When Pd4ZrCaP4 (space group C2/m, #12) (-0.5% biaxial strain in the (100) plane) is calculated with PW91, the density of states within about 0.2 eV of the Fermi level is 0.344 states/eV per atom.
When MoW (space group Cmmm, #65) (+1.6% uniaxial strain along [001]) is calculated with TPSS, the density of states within about 0.2 eV of the Fermi level is 0.542 states/eV per atom and the mean Fermi velocity is 7.667 10⁵ m/s.
We ran PW91 on Li3In (space group Fm-3m) and found that its density of states within about 0.2 eV of the Fermi level is 0.405 states/eV per atom, its mean Fermi velocity is 8.356 10⁵ m/s, its shear modulus (Hill average) is 14.64 GPa, its Young's modulus (Hill average) is 36.83 GPa, its elastic constant C11 is 32.88 GPa and its elastic constant C12 is 21.64 GPa.
We ran PBEsol on Y2PCl3 (space group P4/mmm) (+3% uniaxial strain along [110]) and found that its density of states within about 0.2 eV of the Fermi level is 0.268 states/eV per atom, its energy relative to the unstrained cell is 6.271 meV/atom and its uniaxial stress, positive in tension is 2.590 GPa.
When MnFeCo6 (space group P4/mmm) is calculated with PBE, the density of states within about 0.2 eV of the Fermi level is 1.454 states/eV per atom, the spin polarisation near the Fermi level is -19.99 % and the largest spin moment on one atom is 2.546 μB.
We ran r2SCAN on HgY (space group Pm-3m, #221) and found that its density of states within about 0.2 eV of the Fermi level is 0.737 states/eV per atom and its mean Fermi velocity is 4.980 10⁵ m/s.
When SnMo6As (space group Pm-3, #200) is calculated with PBE, the density of states within about 0.2 eV of the Fermi level is 0.600 states/eV per atom.
When PtAl3 (space group R-3m) is calculated with PBE, the density of states within about 0.2 eV of the Fermi level is 0.323 states/eV per atom and the mean Fermi velocity is 6.228 10⁵ m/s.